{"compound": "TaTi2SiC4", "space_group": "P3m1", "method": "MACE-MPA-0 (machine-learned potential)", "VRH shear modulus G [GPa]": 59.62, "Young's modulus (Voigt–Reuss–Hill average) [GPa]": 159.7, "elastic stiffness c11 [GPa]": 254.8, "elastic stiffness c12 [GPa]": 123.7, "elastic stiffness c13 [GPa]": 115.4, "elastic stiffness c33 [GPa]": 267.2}
{"compound": "ordered Cd0.4Zn0.6Te0.2S0.2Se0.6", "space_group": "Pm", "method": "Stillinger-Weber (force field)", "VRH shear modulus G [GPa]": 31.08, "Young's modulus (Voigt–Reuss–Hill average) [GPa]": 80.42, "max. Γ phonon freq. (computed cell) [cm^-1]": 413.4, "mixing energy relative to Cd2Zn3S2Se3 and Cd2Zn3Te2Se3 in the R3m structure [meV atom⁻¹]": 2.685, "Poisson's ratio νH in the Hill approximation": 0.294, "speed of sound (longitudinal, polycrystalline) [km s⁻¹]": 4.443}
{"compound": "Y-Rh-Bi compound YRh2Bi2", "space_group": "Pmmn", "method": "PET-MAD-S 1.6 (machine-learned potential)", "VRH shear modulus G [GPa]": 30.26, "Young's modulus (Voigt–Reuss–Hill average) [GPa]": 81.80, "Poisson's ratio νH in the Hill approximation": 0.352, "speed of sound (longitudinal, polycrystalline) [km s⁻¹]": 3.548, "polycrystalline shear wave velocity [km s⁻¹]": 1.697, "Debye temperature (elastic) [K]": 201.2}
{"compound": "Co-Pt compound Co7Pt6", "space_group": "R-3m", "method": "MACE-MPA-0 (machine-learned potential)", "VRH shear modulus G [GPa]": 52.88, "Young's modulus (Voigt–Reuss–Hill average) [GPa]": 147.8, "elastic stiffness c11 [GPa]": 325.3, "elastic stiffness c12 [GPa]": 213.4, "elastic stiffness c13 [GPa]": 172.2, "elastic stiffness c33 [GPa]": 388.4}
{"compound": "copper zinc germanide (Cu6Zn5Ge)", "space_group": "P2/m", "method": "PET-OMat-S (machine-learned potential)", "VRH shear modulus G [GPa]": 40.72, "Young's modulus (Voigt–Reuss–Hill average) [GPa]": 108.2, "Poisson's ratio νH in the Hill approximation": 0.329, "speed of sound (longitudinal, polycrystalline) [km s⁻¹]": 4.410, "polycrystalline shear wave velocity [km s⁻¹]": 2.228, "Debye temperature (elastic) [K]": 314.9}
{"compound": "Hf-Zr-Co compound HfZr2Co", "space_group": "Cmc2_1", "method": "SevenNet-l3i5 (machine-learned potential)", "VRH shear modulus G [GPa]": 20.81, "Young's modulus (Voigt–Reuss–Hill average) [GPa]": 58.54, "max. Γ phonon freq. (computed cell) [cm^-1]": 172.6, "mixing energy relative to Zr3Co and Hf3Co in the Cmcm structure [meV atom⁻¹]": -0.292, "Poisson's ratio νH in the Hill approximation": 0.407, "speed of sound (longitudinal, polycrystalline) [km s⁻¹]": 3.875}
{"compound": "Cu-Pt-Au compound CuPt7Au", "space_group": "Imm2", "method": "PET-OMAD-S (machine-learned potential)", "VRH shear modulus G [GPa]": 56.03, "Young's modulus (Voigt–Reuss–Hill average) [GPa]": 156.1, "max. Γ phonon freq. (computed cell) [cm^-1]": 185.0, "mixing energy relative to Pt8Au and Cu8Au in the Immm structure [meV atom⁻¹]": -37.94, "Poisson's ratio νH in the Hill approximation": 0.393, "speed of sound (longitudinal, polycrystalline) [km s⁻¹]": 3.961}
{"compound": "vanadium chromium germanide (V3Cr3Ge2)", "space_group": "R32", "method": "PET-OMat-S (machine-learned potential)", "VRH shear modulus G [GPa]": 106.9, "Young's modulus (Voigt–Reuss–Hill average) [GPa]": 272.8, "elastic stiffness c11 [GPa]": 344.7, "elastic stiffness c12 [GPa]": 132.1, "elastic stiffness c13 [GPa]": 130.4, "elastic stiffness c33 [GPa]": 348.3}
{"compound": "ordered Mg0.5Zn0.25Hg0.25Se", "space_group": "Cm", "method": "r2SCAN", "VRH shear modulus G [GPa]": 18.40, "Young's modulus (Voigt–Reuss–Hill average) [GPa]": 49.45, "max. Γ phonon freq. (computed cell) [cm^-1]": 300.4, "Poisson's ratio νH in the Hill approximation": 0.344, "speed of sound (longitudinal, polycrystalline) [km s⁻¹]": 3.928, "polycrystalline shear wave velocity [km s⁻¹]": 1.917}
{"compound": "Hf-Ti-Ir-Al compound HfTiIrAl8", "space_group": "I4/mmm", "method": "PET-OMat-S (machine-learned potential)", "VRH shear modulus G [GPa]": 63.97, "Young's modulus (Voigt–Reuss–Hill average) [GPa]": 162.3, "max. Γ phonon freq. (computed cell) [cm^-1]": 434.8, "mixing energy relative to Hf2IrAl8 and Ti2IrAl8 in the P4/mmm structure [meV atom⁻¹]": 1.772, "Poisson's ratio νH in the Hill approximation": 0.269, "speed of sound (longitudinal, polycrystalline) [km s⁻¹]": 5.944}
{"compound": "Ti-Co-Zn compound Ti4CoZn3", "space_group": "P4/mmm", "method": "PET-OMat-S (machine-learned potential)", "VRH shear modulus G [GPa]": 32.74, "Young's modulus (Voigt–Reuss–Hill average) [GPa]": 90.01, "elastic stiffness c11 [GPa]": 146.1, "elastic stiffness c12 [GPa]": 103.4, "elastic stiffness c13 [GPa]": 112.0, "elastic stiffness c33 [GPa]": 130.9}
{"compound": "trilithium niobate", "space_group": "Pmn2_1", "method": "PBEsol", "VRH shear modulus G [GPa]": 26.35, "Young's modulus (Voigt–Reuss–Hill average) [GPa]": 68.63, "Poisson's ratio νH in the Hill approximation": 0.302, "speed of sound (longitudinal, polycrystalline) [km s⁻¹]": 5.295, "polycrystalline shear wave velocity [km s⁻¹]": 2.818}
{"compound": "C8 Mo2 Si3 Ti3", "space_group": "P3m1", "method": "PET-OMAD-S (machine-learned potential)", "VRH shear modulus G [GPa]": 65.65, "Young's modulus (Voigt–Reuss–Hill average) [GPa]": 176.5, "elastic stiffness c11 [GPa]": 300.1, "elastic stiffness c12 [GPa]": 124.2, "elastic stiffness c13 [GPa]": 122.8, "elastic stiffness c33 [GPa]": 367.0}
{"compound": "niobium chromium iron boride (Nb4CrFeB4)", "space_group": "P4/m", "method": "MACE-MPA-0 (machine-learned potential)", "VRH shear modulus G [GPa]": 158.9, "Young's modulus (Voigt–Reuss–Hill average) [GPa]": 403.0, "max. Γ phonon freq. (computed cell) [cm^-1]": 634.4, "mixing energy relative to Nb2FeB2 and Nb2CrB2 in the P4/mbm structure [meV atom⁻¹]": -10.26, "Poisson's ratio νH in the Hill approximation": 0.268, "speed of sound (longitudinal, polycrystalline) [km s⁻¹]": 8.115}
{"compound": "Au2 Se1 Si1 Sr1 Te3", "space_group": "P1", "method": "PET-OMat-S (machine-learned potential)", "VRH shear modulus G [GPa]": 7.33, "Young's modulus (Voigt–Reuss–Hill average) [GPa]": 19.37, "max. Γ phonon freq. (computed cell) [cm^-1]": 372.8, "Poisson's ratio νH in the Hill approximation": 0.321, "speed of sound (longitudinal, polycrystalline) [km s⁻¹]": 2.106, "polycrystalline shear wave velocity [km s⁻¹]": 1.080}
{"compound": "Cs1 Fe2 P1 Sb1", "space_group": "Cmcm", "method": "PET-OMat-S (machine-learned potential)", "VRH shear modulus G [GPa]": 19.27, "Young's modulus (Voigt–Reuss–Hill average) [GPa]": 48.56, "max. Γ phonon freq. (computed cell) [cm^-1]": 377.4, "Poisson's ratio νH in the Hill approximation": 0.260, "speed of sound (longitudinal, polycrystalline) [km s⁻¹]": 3.305, "polycrystalline shear wave velocity [km s⁻¹]": 1.883}
{"compound": "Sr2AuN", "space_group": "R-3m", "method": "PET-OMAD-S (machine-learned potential)", "VRH shear modulus G [GPa]": 25.68, "Young's modulus (Voigt–Reuss–Hill average) [GPa]": 65.39, "elastic stiffness c11 [GPa]": 78.40, "elastic stiffness c12 [GPa]": 28.39, "elastic stiffness c13 [GPa]": 33.12, "elastic stiffness c33 [GPa]": 87.98}
{"compound": "barium magnesium lead oxide (Ba6MgPbO2)", "space_group": "Fm-3m", "method": "SevenNet-0 (machine-learned potential)", "VRH shear modulus G [GPa]": 13.59, "Young's modulus (Voigt–Reuss–Hill average) [GPa]": 36.55, "max. Γ phonon freq. (computed cell) [cm^-1]": 253.5, "mixing energy relative to Ba3MgO and Ba3PbO in the Pm-3m structure [meV atom⁻¹]": -1.317, "Poisson's ratio νH in the Hill approximation": 0.345, "speed of sound (longitudinal, polycrystalline) [km s⁻¹]": 3.345}
{"compound": "Cu2CdSiTe3S", "space_group": "Pc", "method": "SevenNet-l3i5+D3(BJ) (machine-learned potential)", "VRH shear modulus G [GPa]": 16.30, "Young's modulus (Voigt–Reuss–Hill average) [GPa]": 44.55, "max. Γ phonon freq. (computed cell) [cm^-1]": 446.1, "mixing energy relative to Cu2CdSiS4 and Cu2CdSiTe4 in the Pmn21 structure [meV atom⁻¹]": 23.93, "Poisson's ratio νH in the Hill approximation": 0.366, "speed of sound (longitudinal, polycrystalline) [km s⁻¹]": 3.694}
{"compound": "Ca1 Ge1 O7 Si1 Zr1", "space_group": "P1", "method": "PBEsol", "VRH shear modulus G [GPa]": 57.40, "Young's modulus (Voigt–Reuss–Hill average) [GPa]": 151.1, "max. Γ phonon freq. (computed cell) [cm^-1]": 926.3, "Poisson's ratio νH in the Hill approximation": 0.316, "speed of sound (longitudinal, polycrystalline) [km s⁻¹]": 7.313, "polycrystalline shear wave velocity [km s⁻¹]": 3.791}
{"compound": "copper aluminum indium selenide (Cu3Al2InSe6)", "space_group": "C2", "method": "PET-MAD-S 1.6+D3(BJ) (machine-learned potential)", "VRH shear modulus G [GPa]": 17.10, "Young's modulus (Voigt–Reuss–Hill average) [GPa]": 43.05, "max. Γ phonon freq. (computed cell) [cm^-1]": 381.2, "mixing energy relative to CuAlSe2 and CuInSe2 in the P-4m2 structure [meV atom⁻¹]": -5.232, "Poisson's ratio νH in the Hill approximation": 0.259}
{"compound": "As2 K2 Si1", "space_group": "Ibam", "method": "r2SCAN", "VRH shear modulus G [GPa]": 12.13, "Young's modulus (Voigt–Reuss–Hill average) [GPa]": 31.09, "Poisson's ratio νH in the Hill approximation": 0.281, "speed of sound (longitudinal, polycrystalline) [km s⁻¹]": 3.728, "polycrystalline shear wave velocity [km s⁻¹]": 2.057, "Debye temperature (elastic) [K]": 220.4}
{"compound": "HfW2RuO8", "space_group": "Cmm2", "method": "PET-OMAD-S (machine-learned potential)", "VRH shear modulus G [GPa]": 95.27, "Young's modulus (Voigt–Reuss–Hill average) [GPa]": 252.7, "Poisson's ratio νH in the Hill approximation": 0.326, "speed of sound (longitudinal, polycrystalline) [km s⁻¹]": 6.249, "polycrystalline shear wave velocity [km s⁻¹]": 3.174, "Debye temperature (elastic) [K]": 471.3}
{"compound": "Pt3Pd7", "space_group": "C2/m", "method": "PET-OMat-S (machine-learned potential)", "VRH shear modulus G [GPa]": 44.93, "Young's modulus (Voigt–Reuss–Hill average) [GPa]": 124.8, "Poisson's ratio νH in the Hill approximation": 0.389, "speed of sound (longitudinal, polycrystalline) [km s⁻¹]": 4.138, "polycrystalline shear wave velocity [km s⁻¹]": 1.766, "Debye temperature (elastic) [K]": 239.2}
{"compound": "B4 Co1 Ni8 Pd2 Pt1", "space_group": "Cm", "method": "SevenNet-l3i5 (machine-learned potential)", "VRH shear modulus G [GPa]": 65.49, "Young's modulus (Voigt–Reuss–Hill average) [GPa]": 178.4, "max. Γ phonon freq. (computed cell) [cm^-1]": 619.2, "mixing energy relative to PdPtNi4B2 and CoPdNi4B2 in the Amm2 structure [meV atom⁻¹]": -2.228, "Poisson's ratio νH in the Hill approximation": 0.362, "speed of sound (longitudinal, polycrystalline) [km s⁻¹]": 5.513}
{"compound": "AgGeSiP3", "space_group": "P1", "method": "PET-OMAD-S (machine-learned potential)", "VRH shear modulus G [GPa]": 36.90, "Young's modulus (Voigt–Reuss–Hill average) [GPa]": 96.76, "Poisson's ratio νH in the Hill approximation": 0.311, "speed of sound (longitudinal, polycrystalline) [km s⁻¹]": 5.655, "polycrystalline shear wave velocity [km s⁻¹]": 2.961, "Debye temperature (elastic) [K]": 364.3}
{"compound": "Cs3Rb2AuBi2", "space_group": "R-3m", "method": "PET-OMat-S (machine-learned potential)", "VRH shear modulus G [GPa]": 3.72, "Young's modulus (Voigt–Reuss–Hill average) [GPa]": 10.05, "elastic stiffness c11 [GPa]": 20.17, "elastic stiffness c12 [GPa]": 10.03, "elastic stiffness c13 [GPa]": 3.83, "elastic stiffness c33 [GPa]": 25.51}
{"compound": "As1 In3 P2", "space_group": "P6_3mc", "method": "PBEsol", "VRH shear modulus G [GPa]": 29.91, "Young's modulus (Voigt–Reuss–Hill average) [GPa]": 77.42, "elastic stiffness c11 [GPa]": 106.2, "elastic stiffness c12 [GPa]": 46.19, "elastic stiffness c13 [GPa]": 34.05}
{"compound": "Ta14MoW", "space_group": "Cmmm", "method": "SevenNet-l3i5 (machine-learned potential)", "VRH shear modulus G [GPa]": 28.25, "Young's modulus (Voigt–Reuss–Hill average) [GPa]": 80.99, "max. Γ phonon freq. (computed cell) [cm^-1]": 167.2, "mixing energy relative to Ta7Mo and Ta7W in the Cmmm structure [meV atom⁻¹]": -0.824, "Poisson's ratio νH in the Hill approximation": 0.433, "speed of sound (longitudinal, polycrystalline) [km s⁻¹]": 3.855}
{"compound": "Ni-Li compound Ni7Li5", "space_group": "Pmm2", "method": "MACE-MPA-0 (machine-learned potential)", "VRH shear modulus G [GPa]": 34.93, "Young's modulus (Voigt–Reuss–Hill average) [GPa]": 90.23, "max. Γ phonon freq. (computed cell) [cm^-1]": 476.1, "Poisson's ratio νH in the Hill approximation": 0.292, "speed of sound (longitudinal, polycrystalline) [km s⁻¹]": 4.770, "polycrystalline shear wave velocity [km s⁻¹]": 2.587}
{"compound": "Sc-Rh-Ni compound Sc3RhNi2", "space_group": "P4/mmm", "method": "PET-OMat-S (machine-learned potential)", "VRH shear modulus G [GPa]": 46.92, "Young's modulus (Voigt–Reuss–Hill average) [GPa]": 123.7, "elastic stiffness c11 [GPa]": 179.9, "elastic stiffness c12 [GPa]": 78.99, "elastic stiffness c13 [GPa]": 85.76, "elastic stiffness c33 [GPa]": 160.8}
{"compound": "V-Al compound V2Al3", "space_group": "C2/m", "method": "optPBE-vdW", "VRH shear modulus G [GPa]": 82.13, "Young's modulus (Voigt–Reuss–Hill average) [GPa]": 202.1, "Poisson's ratio νH in the Hill approximation": 0.230}